Computed values

We ran PBE+D3(BJ) on the point defect N_O (site 3 of 6) in CdSn5O6 (No. 6) (8.33% N substitution) and found that its lattice constant a is 5.994 Å, its lattice constant b is 3.921 Å, its lattice constant c is 8.855 Å, its mean distance from the doped site to its 4 nearest neighbours is 2.194 Å and its change in volume per atom is -0.819 %.
When a 2D sheet of ordered In0.5Ga0.5S0.5Se0.5 (No. 160) (2 layers thick) is calculated with PBE+D3 (remark: doubtful), the electron affinity is 4.06 eV.
We ran GGA-PBE on the point defect Cl_B in AlB2-type zirconium diboride (1 out of 16) and found that its density of states within about 0.4 eV of the Fermi level is 0.269 states/eV per atom.
When CdZn5S3Se3 (No. 156) is calculated with GGA-PBEsol (remark: doubtful), the static dielectric constant is 10.1.